Simulation summary

formula & space group & method & remark & excess enthalpy over a mechanical mixture of Pbca PdSe$_2$ and Pbca MoSe$_2$ [meV per atom] \\
\hline
PdMoSe$_4$ & P2$_1$/c & HISS & doubtful: the cell and its end members may not have kept one structure & 103.2 \\